crystal; space group; case; theory; remark; result
CH3C(=NCH3)NHCH3* → CH3C(NCH3)2* + H* over Al/Ru-terminated RuAl (110); -; HMe-amd: N,N'-dimethylacetamidine, Me-amd: N,N'-dimethylacetamidinate; rev-vdW-DF2; -; "N-H separation at the saddle point for the dissociating bond 1.41 Å; magnitude of the imaginary vibrational wavenumber at the saddle point, slab kept rigid 1094 cm^-1; total net Bader charge of the adsorbed species in the TS geometry -0.31 e; change in forward activation energy on including zero-point energy -0.18 eV"
surface dissociation step CH₂CC* + * → CHCC* + H* on Hf/N-terminated HfN(100); -; -; harmonic transition-state theory on RPBE//rev-vdW-DF2; -; "log10 of the forward rate constant in s⁻¹ at 200 °C -0.7; log10 of the forward rate constant in s⁻¹ at 300 °C 1.7; log10 of the forward rate constant in s⁻¹ at 400 °C 3.5; log10 of the reverse rate constant in s⁻¹ at 300 °C, per site at unit coverages 4.5"
reaction SiH3N(CH3)2* → N(CH3)2* + SiH3* on Ni-terminated δ-Ni2Si(100) (axes b < a < c) precovered with 22.9 Ni per nm²; -; in-plane cell area 1.05 nm²; r²SCAN+rVV10//rev-vdW-DF2; "the same calculation in rev-vdW-DF2 missed its lab check on clean surfaces' barriers; may include the slab's own magnetism"; "ETS relative to the gas-phase reactant -0.82 eV; ΔETS relative to the clean surface (gas-phase reference for both) 0.81 eV"
cubic diamond (carbon); -; Zr_C, charge state +1, total spin 1/2, point group approx. Cs; HSE06 hybrid DFT; -; "total net spin on carbon atoms 0.84 electrons; total net spin on zirconium atoms 0.16 electrons"
additional N atom in a-Ru₇₀Ta₃₀; -; in one cell, at the most stable site, with nearby atoms Ta 2.05, Ta 2.09, Ru 2.10, Ta 2.13, Ru 2.14 Å away, without zero-point energy; r2SCAN meta-GGA; "not checked against measurements; a learned potential made the glass"; energy of solution per solute atom at the most favorable site with respect to gas-phase N₂ -1.17 eV
gas-phase ion-pair formation e⁻ + Mg(EtCp)(NH2) → Mg(NH2)⁺ + EtCp⁻ + e⁻; -; -; CCSD(T)//ωB97X-D3(BJ); not checked against measurements; thermodynamic threshold energy at 0 K 8.93 eV
TaN; P-62m; interstitial Br, Br takes a site of N and pushes that atom out, under 1 bar each of HBr and H2, if no compound forms; r2SCAN meta-GGA; "not checked against measurements; the small cell strains the interstitial, raising its energy"; "log10 of the bromine solubility (atoms per host atom) at 100 °C -136.3; log10 of the bromine solubility (atoms per host atom) at 400 °C -78.1; log10 of the bromine solubility (atoms per host atom) at 800 °C -51.1"
silicon; -; Zn_Si–Liᵢ center, 0 charge state, symmetry close to C3v; PBEsol at r²SCAN's lattice; -; d(Li–Zn) at the defect (64-atom host supercell, 1 k-point) 2.372 Å
Ge vacancy near the interface of HfO₂/SiO₂ on Si₀.₅Ge₀.₅(001) pseudomorphically strained to Si; -; 1.7 Å into the Si0.5Ge0.5 from interface 1, the upper (001) face of Si0.5Ge0.5 against SiO2, at a site bonded to 4 Si, Fermi level at the VBM of Si0.5Ge0.5, against Ge; r2SCAN meta-GGA; "one site in one model; a nearby site is lower; a lower state of another sort isn't counted; includes a wider rearrangement of the stack; not converged with the cell's size; not checked against measurements"; formation energy of the -2 charge state 3.50 eV
interstitial hydrogen in amorphous Ga₂O₃; -; realization no. 8 of the 180-atom cell; r²SCAN + transition-state theory; "a learned potential made the glass; the activation energy is too high, to judge by measurements"; "log10 defect diffusivity (cm²/s), 100 °C, EF at conduction band minimum, trapping at q = -1 -18.3; log10 defect diffusivity (cm²/s), 200 °C, EF at conduction band minimum, trapping at q = -1 -14.7; log10 defect diffusivity (cm²/s), 300 °C, EF at conduction band minimum, trapping at q = -1 -12.4; log10 defect diffusivity (cm²/s), 400 °C, EF at conduction band minimum, trapping at q = -1 -10.8"
intermediate in the aqueous cleavage of the Si-Si bond of SiH(SiH3)2-SiH3 (a cluster model of silicon) by HF; -; "4 further explicit waters, etchant at 1 mol/L, associative path; at this point: adduct"; B3LYP-D4/C-PCM; -; "Si–Si_LG distance (LG: leaving group) 2.470 Å; new Si–F bond length 1.924 Å; bond angle between the newly attached and departing groups 177 deg"
a-SiO₂ functionalized with OH at 4.1 groups/nm²; -; "C atom (in a molecule with no bond to the surface; bonded to 3 H and C; one of 2 alike) of intact adsorbed HNEt2, at a coverage of 0.69/nm²"; r²SCAN ΔSCF on r²SCAN+rVV10 geometries; "its lab check passed, but had no case like this; one small patch, and a learned potential made the glass; the surface is metastable, as it has a lower form; at best metastable, as a reacted form is lower"; binding energy Eb of the carbon 1s level with respect to the vacuum level of the surface without adsorbates (calibrated to one measured line) 290.08 eV
the aqueous cleavage of the Sc-N bond of ScCl2(H2O)-NHSc(OH)2(H2O) (a cluster model of ScN) by acid hydrolysis with H3O⁺; -; 3 further explicit waters, etchant at 1 mol/L, hydrolysis; ωB97M-V/C-PCM//B3LYP-D4; "this method missed its lab check; includes the metal's uptake of water; the metal may hold too few waters; forms with a further bridge, which can be much lower, were left out"; "Gibbs free energy of the reactant complex relative to the separated reactants at 25 °C -173.7 kJ mol⁻¹; Gibbs energy of the transition state relative to the separated reactants (Sc-N breaks and 2 H transfers, 25 °C) -101.3 kJ/mol; G_rel of the product complex (25 °C, reference: infinitely separated reactants) -213.1 kJ mol⁻¹"
reconstructed clean β-Si₃N₄(0001); -; one impact of a neutral 25 eV O atom, normally incident, aimed 1.78 Å from N at depth 0.8 Å and 0.46 Å from Si at depth 1.9 Å, substrate temperature 0 K, depths relative to the highest substrate atom, negative above it; r²SCAN molecular dynamics; one trajectory, not a mean; "r(projectile–nearest atom) at t = 24.7 fs 1.67 Å; r(projectile–nearest atom) at t = 32.2 fs 1.66 Å; r(projectile–nearest atom) at t = 48.3 fs 1.72 Å; r(projectile–nearest atom) at t = 71.8 fs 1.70 Å; r(projectile–nearest atom) at t = 122.4 fs 1.71 Å; r(projectile–nearest atom) at t = 185.6 fs 1.71 Å"
indium phosphide; #216; sulfur on the phosphorus sublattice at the In-core 30° Shockley partial dislocation, Burgers vector 1/6⟨112⟩, line along ⟨110⟩, glide plane (111), core structure: glide set, with its core atoms paired along the line, one defect per 16.7 Å of line; HSE06 on r²SCAN geometries; "the same calculation in r2SCAN missed its lab check in Si; includes the potential of a charged line, which depends on the cell"; segregation energy to the dislocation for charge state +1, sign chosen so that positive means attraction 0.38 eV
a-InGaZnO₄ functionalized with OH at 6.9 groups/nm²; -; Zn atom (bonded to 3 O of the surface) of the adsorbed product of the step O-H* + O-ZnEt* → (O)2Zn* + C2H6 (earlier: ZnEt2 binds at O-H and loses Et as C2H6), at a coverage of 0.86/nm²; r²SCAN on r²SCAN+rVV10 geometries; "one small patch, and a learned potential made the glass; the surface is metastable, as it has a lower form; the product may have lower forms"; "atoms-in-molecules (AIM) charge on Zn in the ground state 1.25 e; final-state partial charge on Zn from Bader analysis, including the charge of the core hole 1.81 e; extra electrons in the adsorbate's Bader volumes with the core hole relative to the ground state (overestimate of charge transfer) 0.44"
bare Co(0001); -; reaction BH3 → BH2* + H* (dissociative adsorption), 0.84 nm² cell; RPBE//r²SCAN+rVV10; not checked against measurements; "adsorption energy prior to reaction, negative for binding -1.63 eV; product energy referenced to the separated reactants -1.58 eV; energy change from the separated reactants to the product, at the best site located -1.62 eV"
Al(C₂H₅)₂Cl adsorbed on the Al/Cu-terminated (101) surface of θ-CuAl₂; -; -; optB88-vdW//rev-vdW-DF2; the same calculation in rev-vdW-DF2 missed its lab check; "adsorption energy (negative values indicate binding) -1.53 eV; formation energy w.r.t. Al(s) + CH₄(g) + HCl(g) + H₂(g) -0.03 eV"
bcc W(001)/O (3.3 atoms/nm²)/bcc W(001) interface; -; layers listed bottom to top, close-packed directions aligned; r2SCAN meta-GGA; an idealized interface; σ_Bader(O) -4.1 e/nm²
monolayer MoS₂ with an areal density of 1.4 nm⁻² of Cl substituted on the S sublattice; -; recoil ejection of Cl from the surface, outermost Cl atom with 3 Cl-Mo bonds to the surface, recoil along the outward surface normal, 1.40 nm² cell, 0 K; r²SCAN molecular dynamics; "not checked against measurements; the fragment may still share charge with the slab where its flight was stopped"; "threshold recoil energy 3.02 eV; recoil-threshold to frozen-atom-removal energy ratio 1.02"
nickel monosilicide; #62; vacancy-mediated cadmium diffusion, Si sublattice, paired with V_Si, lattice parameters b < a < c, rich limits at the elemental references or the onset of spontaneous vacancy formation, other compounds not considered; r2SCAN meta-GGA; "this method missed its lab check; an upper bound; diffusion in real samples may be far faster"; "Q with thermal equilibrium vacancies (Ni-rich limit) 2.14 eV; Q with thermal equilibrium vacancies (Si-rich limit) 3.09 eV"
anatase cell of 16 TiO₂ units with lutetium replacing 1 of the titanium atoms and 1 H in the interstices; -; lowest-energy configuration found, zero stress, space group Pm, axes of the ideal anatase cell with a ≤ b; GGA-PBEsol; "not checked against measurements; includes local shifts around the defects"; "average a-axis polar displacement of titanium atoms 0.006 Å; mean Ti polar displacement along the b axis 0.000 Å; mean polar displacement Δ_Ti along c 0.003 Å; ionic dipole moment per unit volume from formal charges 0.3 μC cm⁻²"
amorphous In-Ga-Zn-O (In:Ga:Zn = 1:3:2); -; "O atom (bonded to 1 In, 1 Ga and 1 Zn; 3.08 Å from the defect) at an O vacancy (charge +2; the missing O was bonded to 2 In and 1 Ga; nearest metals In at 2.2 Å, Ga at 2.8 Å, In at 3.0 Å, Zn at 3.2 Å and Ga at 3.3 Å)"; r2SCAN meta-GGA; "not checked against measurements; a learned potential made the glass; without the cell's charged background, about 0.2 eV higher per unit of positive charge; with the core hole its sign may differ"; "initial-state contribution to the O 1s binding energy shift from the average over O atoms in the defect-free film -0.33 eV; change in the atom's initial-state O 1s binding energy on introducing the defect 0.13 eV"
the reaction ZrF4* + AlI2* → AlFI2* + ZrF3* on Al-terminated D023-ZrAl3(110); -; -; rev-vdW-DF2; this method puts whole depositions too far uphill; ΔE_rxn (species adsorbed separately) 0.54 eV